Computed values

According to PET-OMAD-S (machine-learned potential), Cu2HfS3 (C2/m) has an E_form of -0.92 eV per atom.

At the DFT-PBEsol level, MgCaCs2P2 (No. 115) shows an E_form of -0.73 eV per atom.

According to DFT-r2SCAN, IrFe5 (No. 12) has an E_form of -0.12 eV per atom.

According to DFT-PBEsol, Ca2SiSe2S2 (Cc) has an E_form of -1.46 eV per atom.

According to vdW-DF-cx, NiRh2MgC (No. 123) has an E_form of -0.24 eV per atom.

At the DFT-r2SCAN level, Ni3In2Sb (P6/mmm) shows an E_form of -0.17 eV per atom.

According to PBEsol+D3(BJ), CaCsCl3 (No. 127) has an E_form of -2.74 eV per atom.

According to TM, Ta2MoPt (Fm-3m) has an E_form of -0.26 eV per atom.

At the DFT-PBEsol level, TaCsO3 (No. 148) shows an E_form of -2.66 eV per atom.

According to r2SCAN+SOC, PbThK2SeS3 (No. 6) has an E_form of -1.61 eV per atom.

According to BLYP, Ag2LiCsBr4 (No. 23) has an E_form of -1.30 eV per atom.

At the r2SCAN+SOC level, Ti2ZrMoC4 (Pmmm) (remark: doubtful: it includes the strain energy of another functional's geometry) shows an E_form of -0.77 eV per atom.

At the rMS-RPBEl level, Al2In2SeTe3 (No. 156) (remark: doubtful: it includes the strain energy of another functional's geometry) shows an E_form of -0.38 eV per atom.

At the DFT-PBEsol level, ordered Hf0.5Zr0.5N (No. 194) shows an E_form of -1.94 eV per atom.

At the optB88-vdW level, SnCaSSe (No. 25) (remark: doubtful) shows an E_form of -1.50 eV per atom.

According to rev-vdW-DF2, HfNb3Ta4Ge4 (Amm2) (remark: doubtful: it includes the strain energy of another functional's geometry) has an E_form of -0.39 eV per atom.

At the TM level, Al3PtZr2 (No. 65) shows an E_form of -0.65 eV per atom.

At the DFT-HSE06 level, Zn2Au3CdMg2 (No. 71) shows an E_form of -0.34 eV per atom.

According to BEEF-vdW, ordered Mg0.75Zn0.25Se (No. 166) has an E_form of -1.03 eV per atom.

At the PET-OMat-S (machine-learned potential) level, Mn2AlSi (I4mm) shows an E_form of -0.27 eV per atom.

At the PET-OMAD-S (machine-learned potential) level, ordered In0.5Ga0.5S (No. 140) shows an E_form of -0.55 eV per atom.

According to DFT (LDA), NiAu2Ga (Pmmm) (remark: doubtful: it includes the strain energy of another functional's geometry) has an E_form of -0.03 eV per atom.

According to optPBE-vdW, In6Hf4ZnMg (No. 12) has an E_form of -0.13 eV per atom.

According to optB86b-vdW, GaV5 (No. 65) (remark: doubtful: it includes the strain energy of another functional's geometry) has an E_form of -0.12 eV per atom.

At the PET-MAD-S 1.6 (machine-learned potential) level, AgTaW2Mo4 (P4/mmm) shows an E_form of 0.20 eV per atom.

At the rVV10 level, TeOH2 (No. 29) shows an E_form of -0.10 eV per atom.

At the PET-OMAD-S (machine-learned potential) level, CuYS2 (No. 10) shows an E_form of -1.44 eV per atom.

At the r2SCAN+D3(BJ) level, ZrTi5W2Zn4 (I4/mmm) shows an E_form of -0.20 eV per atom.

According to DFT (LDA), CdO (No. 160) (remark: doubtful: it includes the strain energy of another functional's geometry) has an E_form of -1.15 eV per atom. When CdO (monteponite, Fm-3m) is measured, the formation enthalpy is -258.2 kJ/mol.

According to r2SCAN+rVV10, SnIn2Si3O11 (No. 1) has an E_form of -2.32 eV per atom.

According to PET-OMAD-S (machine-learned potential), MoZr5N6 (No. 164) has an E_form of -1.69 eV per atom.

According to RPA@r2SCAN, IrNbSi (No. 216) has an E_form of -0.70 eV per atom.